DFT results

When cubic RuSi [Pm-3m] (under uniaxial tension along [111], all other stress components relaxed) is calculated with DFT-PBEsol (remark: past the first instability in r2SCAN), the true tensile stress σ at ε = 10% is 16.8 GPa, the true tensile stress σ at ε = 12.5% is 19.0 GPa, the true tensile stress σ at ε = 15% is 20.3 GPa, the true tensile stress σ at ε = 17.5% is 21.1 GPa, the true tensile stress σ at ε = 20% is 21.6 GPa and the true tensile stress σ at ε = 22.5% is 21.8 GPa. We ran DD-PBE0 on r2SCAN geometries on an extra magnesium atom in a bond-switched, ordinary-density glassy SiO2 model (midgap Fermi level) (remark: not checked against measurements; the glass is a bond-switching model) and found that its q of the most stable charge state is 2 e. When gaseous ScCl3(SMe2) is calculated with PBE0-D3(BJ), the dipole moment of the molecule, μ is 5.45 D, the HOMO energy level is -8.61 eV, the computed E_gap (HOMO-LUMO) is 6.80 eV, the zero-point vibrational energy (ZPVE) is 213.5 kJ/mol, the S°_298 is 462 J/(mol K) and the harmonic wavenumber of the most intense infrared absorption is 458 1/cm. When the gas-phase protolysis Ni(CH2CHCH2)Cp + HI → Ni(CH2CHCH2)I + CpH is calculated with ωB97M-V//ωB97X-D3(BJ) (remark: this method missed its lab check on transition metals' reaction enthalpies), the ΔrH(298 K) is 25.7 kJ/mol, the ΔGr at 1 bar and 100 °C is 9.6 kJ/mol, the ΔGr at 1 bar and 200 °C is 5.6 kJ/mol, the ΔGr at 1 bar and 300 °C is 1.8 kJ/mol and the ΔGr at 1 bar and 400 °C is -1.8 kJ/mol. When the surface reaction Ta(NH2)F(a) → Ta(NH2)(a) + F(a) on the N termination of ε-TaN(10-11) is calculated with RPBE//rev-vdW-DF2, the forward activation barrier from the adsorbed reactant is 1.02 eV. We ran r2SCAN ΔSCF on an O atom (neighbours Ga at 1.91 Å (which has 4 O), Ga at 1.98 Å (4 O), In at 2.23 Å (5 O), In at 2.27 Å (5 O)) in amorphous In-Ga-O with In:Ga = 3:1 (melt-quench model no. 1, without defects) (remark: not checked against measurements; a learned potential made the glass) and found that its O 1s core-level binding energy shift relative to the O average in the defect-free film is 0.95 eV. We ran RPBE on O2 on O-terminated TiN(111), with a full O layer occupying the next N layer's sites (molecularly adsorbed at 1.08 per nm²) (remark: not checked against measurements; an idealized termination; at best metastable, as a reacted form is lower in r2SCAN+rVV10; a bond of the surface opens) and found that its E_ads (negative for stable adsorption) is -2.00 eV. When the gas-phase dissociative ionization e⁻ + SiCl2(NMe2) → SiCl(NMe2)⁺ + Cl + 2 e⁻ is calculated with ωB97M-V//ωB97X-D3(BJ) (remark: not checked against measurements), the 0 K thermochemical threshold energy is 11.22 eV. We ran HSE06 ΔSCF on r2SCAN+rVV10 geometries on a C atom (in C5H5Mg; bonded to H, 2 C and Mg; one of 5 alike) of the adsorbed product of the step Si-H* + MgCp2 → Si-Mg(C5H5)* + CpH on Si(100)-(2×1), with one H on each dimer atom (coverage 0.85 per nm²) (remark: not checked against measurements; the product may have lower forms) and found that its C 1s core-level shift with respect to C bound to H, 2 C and Mg in gas-phase magnesocene is -0.44 eV. We ran scalar-relativistic CCSD(T) on an isolated neutral Tc–Cs atom pair (lowest electronic state obtained, classical binary collision, repulsive part of the potential only, energy in the centre-of-mass frame) (remark: not checked against measurements) and found that its σMT(E = 100 eV) is 5.55 Å², its σMT(E = 300 eV) is 3.57 Å², its σMT(E = 1000 eV) is 1.98 Å² and its σMT(E = 3000 eV) is 1.07 Å². We ran harmonic transition-state theory on RPBE//rev-vdW-DF2 on *SiH2I → *SiH2 + *I on t-WSi2(112) (tetragonal phase, Si-terminated) (remark: no saddle, as the path falls straight to the products) and found that its log10 of the forward rate coefficient in s⁻¹ at 200 °C is 8.3, its log10 of the forward rate coefficient in s⁻¹ at 300 °C is 9.0, its log10 of the forward rate coefficient in s⁻¹ at 400 °C is 9.4 and its log10 of the reverse rate constant in s⁻¹ at 300 °C, per site at unit coverages is 5.2. When the etch step *HfF2 + *O + HF(g) → *HfF2-F + *O-H (HF splitting its H-F bond; once the site has reacted with 2 HF) on clean m-HfO2(-111) (surface area of 1.31 nm² per cell) is calculated with rev-vdW-DF2//r2SCAN+rVV10 (remark: not checked against measurements), the adsorption energy of the unreacted molecule (negative = exothermic) is -1.07 eV. We ran r2SCAN-D4//ωB97X-D3(BJ) on In(CH3)3 + AlH3 → InH(CH3)2 + AlH2(CH3) (gas-phase ligand exchange) (remark: not checked against measurements) and found that its ΔrH(298 K) is -28.2 kJ/mol. When an isolated neutral Y–Sn atom pair (lowest state found, E(AB) − E(A) − E(B)) is calculated with scalar-relativistic MP2 (remark: not checked against measurements), the interatomic potential at 0.4 Å is 5426.6 eV, the interatomic potential at 0.45 Å is 3851.4 eV, the interatomic potential at 0.5 Å is 2831.7 eV, the interatomic potential at 0.6 Å is 1638.4 eV, the interatomic potential at 0.7 Å is 981.0 eV and the interatomic potential at 0.8 Å is 587.3 eV. We ran r2SCAN on r2SCAN+rVV10 geometries on a Sn atom (in a molecule with no bond to the surface; bonded to 4 N) of intact adsorbed Sn(NMe2)4 on amorphous SiO2 surface with OH at an areal density of 4.1 nm⁻² (θ = 0.69 nm⁻²) (remark: one small patch, and a learned potential made the glass; the surface is metastable, as it has a lower form; at best metastable, as a reacted form is lower) and found that its atoms-in-molecules (AIM) charge on Sn in the ground state is 2.08 e, its final-state Bader charge of Sn, including the core-hole charge is 2.27 e and its number of electrons gained by the adsorbate on core-hole formation from Bader analysis, which overestimates the charge transfer is 0.08. We ran RPBE on BaTiO3 [P4mm] (tetragonal perovskite structure, in tension along [001], other stresses relaxed) (remark: in r2SCAN the structure is unstable, or nearly so, even before it's strained) and found that its true tensile stress σ at ε = 10% is 0.92 GPa, its true tensile stress σ at ε = 12.5% is 1.32 GPa, its true tensile stress σ at ε = 15% is 1.83 GPa, its true tensile stress σ at ε = 17.5% is 2.58 GPa, its true tensile stress σ at ε = 20% is 3.45 GPa and its true tensile stress σ at ε = 22.5% is 4.50 GPa. When the aqueous cleavage of the Si-Ge bond of SiH(GeH3)(SiH3)-GeH3 (a cluster model of SiGe) by water (3 further explicit waters, in pure water, associative path) is calculated with ωB97M-V/SMD//B3LYP-D4 (remark: this method missed its lab check; in ωB97M-V/SMD it lies below a neighboring minimum, so is no barrier from that side), the relative Gibbs free energy of TS1 (Si-O bond forming and 2 H transfers, 25 °C, separated reactants set to zero) is 114.5 kJ/mol. We ran HSE06 ΔSCF on r2SCAN geometries on silicon-site sulfur in zincblende SiGe (an ordered alloy, charge 0, atom: Ge with 3 Si at 2.39 Å and 1 S at 2.48 Å, 2.5 Å from the defect) (remark: such values missed their lab check; one k-point can split like atoms by about 0.3 eV) and found that its Ge 2p core-electron binding energy shift (ΔCEBE) relative to the pristine lattice is 0.10 eV. We ran scalar-relativistic r2SCAN on an isolated neutral Sn–W atom pair (lowest state found, E(AB) − E(A) − E(B)) (remark: not checked against measurements; lacks spin-orbit coupling, which matters here) and found that its interatomic potential at 1.1 Å is 183.1 eV, its interatomic potential at 1.2 Å is 120.5 eV, its interatomic potential at 1.3 Å is 79.35 eV, its interatomic potential at 1.4 Å is 52.52 eV, its interatomic potential at 1.5 Å is 34.31 eV and its interatomic potential at 1.6 Å is 22.14 eV. We ran DFT-r2SCAN on cobalt atom replacing aluminum at the Σ3 [1-10](111) symmetric tilt grain boundary in RhAl of CsCl type (one segregated atom for every 0.61 nm² of boundary) (remark: not checked against measurements; the fracture surfaces are metastable) and found that its Rice-Wang change in work of separation per solute atom, solute at its most stable site on either fracture surface (negative if embrittling) is 0.36 eV, its W_sep(segregated) − W_sep(clean), solute at the lowest-energy site on either fracture surface is 0.09 J/m² and its E_seg^FS (substitutional in bulk RhAl → lowest-energy site on either fracture surface, negative = bound) is 0.09 eV. We ran RPBE//r2SCAN+rVV10 on the Al(110) surface carrying 4.4 adsorbed hydrogen atoms per nm², with no termination before adsorption (surface area of 0.90 nm² per cell) (remark: a rebuilt layer, which a real surface needn't reach; r2SCAN+rVV10 missed its lab check on level shifts) and found that its work function (WF) is 4.42 eV and its modification-induced work function change, ΔΦ is 0.40 eV. We ran r2SCAN+rVV10 on wurtzite GaN co-doped with Mg (16.7% of cation sites) and Ti (16.7% of cation sites) ((0001) film, biaxial strain ε = -2%, one quasi-random cation arrangement in a Ga32Mg8Ti8N48 cell) (remark: not checked against measurements) and found that its k_t² is 1.5 %. When Si migration by the vacancy mechanism in zinc-blende GaAs [F-43m] (path: the lowest for long-range travel, on Ga's site, paired with a vacancy of Ga, charge -2) is calculated with DFT-HSE06, the diffusion barrier is 2.55 eV. We ran TASK on r2SCAN geometries on F-43m 3C-SiC with Sb impurities filling 3.7% of the C sites (N_Sb = 1.8×10²¹ cm⁻³) (periodic dopants in charge state q = 0, undoped lattice parameters from r2SCAN, w/o SOC) (remark: not checked against measurements) and found that its EF − E_CBM is 0.679 eV.